DFT results

the reaction MoH2(EtCp)2* → MoH2(cyclo[C(CH2CH2)CHCHCHCH])(EtCp)* + H* on Mo(110) precovered with 9.1 H per nm², 1.75 nm² cell by harmonic transition-state theory on RPBE//rev-vdW-DF2 (remark: may be too fast, as any rise to the separated fragments isn't counted) → log10 of the reactive sticking coefficient at 300 °C, neglecting site blocking by the layer -0.9
the reaction CH3OH* → CH3O* + H* on Ru(0001) precovered with 5.9 O per nm², 1.02 nm² cell by harmonic transition-state theory on RPBE//rev-vdW-DF2 (remark: any barrier to entering the layer is left out) → log10 of the reactive sticking coefficient at 300 °C, neglecting site blocking by the layer -9.7
reaction Rh(C2H4)2(acac)* → Rh(C2H4)2* + acac* on Rh(111) precovered with 10.2 Si per nm², 1.57 nm² cell, acac: acetylacetonate by harmonic transition-state theory on rev-vdW-DF2 (remark: this method missed its lab check on clean surfaces' barriers; the saddle has no imaginary mode on a rigid slab; the surface itself rearranges; may be too fast, as any rise to the separated fragments isn't counted) → log10 of the reactive uptake coefficient per gas-surface collision at T = 300 °C 0.0